Computed values

an isolated pair of neutral Nb and W atoms, lowest electronic state found, positive if the W end is positive
functional: scalar-relativistic r2SCAN
dipole moment with the atoms 0.8 Å apart: -2.21 D
dipole moment with the atoms 0.9 Å apart: -1.52 D
dipole moment with the atoms 1 Å apart: -1.57 D
dipole moment with the atoms 1.1 Å apart: -1.83 D
dipole moment with the atoms 1.2 Å apart: -2.14 D
dipole moment with the atoms 1.3 Å apart: -2.44 D

short-circuited NbN(110)/Hf0.5Zr0.5O2(001)/NbN(110) capacitor with a ferroelectric Pca2_1 film, 8 cation planes thick, ordered alloy, rock-salt NbN strained to fit the film, abrupt single-domain model, polarization counted from cubic fluorite, planes counted from the interface that the polarization points away from
functional: r2SCAN+rVV10
remark: not checked against measurements
DOS at the Fermi level in cation layer 7: 0.010 per eV per cation
DOS at the Fermi level in cation layer 8: 0.11 per eV per cation

Ga2O3 with an amorphous structure, reaction Ga-O + H2O → Ga-OH + H-O of one molecule with one Ga-O bond, at one 1.84 Å bond picked as typical, with the attacked Ga bonded to 5 O, and the leaving O to 3 Ga at angles of 99° and 129° to the bond
functional: rev-vdW-DF2 on r2SCAN+rVV10 geometries
remark: the same calculation in r2SCAN+rVV10 missed its lab check on reaction energies; a learned potential made the glass; other bonds change too; the search is unsure in glasses with a metal; the attacked bond doesn't fully break
reaction energy relative to the gas-phase molecule and the pristine glass (negative = exothermic): -0.17 eV

Li2AuIn (space group F-43m)
functional: r2SCAN + Boltzmann transport with electron-phonon scattering
remark: this method missed its lab check on Hall coefficients for a constant mean free path
ordinary R_H (295 K, B → 0): 1.40 ×10⁻¹⁰ m³/C
Hall mobility limited by electron-phonon scattering at T = 295 K: 16 cm²/(V s)